Compound; Method; Remark; Density [g/cm³]; Young's modulus [GPa]; Mean coordination of the cations; Mean bond length [Å]; Formation energy [eV/atom]
amorphous Al61Si16P12B11 oxide; r²SCAN+rVV10; a learned potential made the glass; 2.778; 99.985; 4.240; 1.711; -2.979